DFT-PBEsol predicts that monoclinic Ca$_{4}$SiGe$_{3}$ (Cm) (at the lattice parameters of Sr$_{4}$SiGe$_{3}$) has a bulk modulus of 24 GPa.